Calculated properties

Compound; Symmetry; Functional; Unscreened Drude plasma energy [eV]; Lowest volume plasmon energy Ep [eV]; −Re(ε)/Im(ε) at a wavelength of 633 nm; αs (opaque sample) [%]; Luminous transmittance T_lum for a 10 nm thin film [%]; Interband ε2 averaged over 800–2500 nm
Y₄PdIn₁₂; Im3̄m; r2SCAN meta-GGA; 3.20; 12.09; 0.39; 32; 17; 58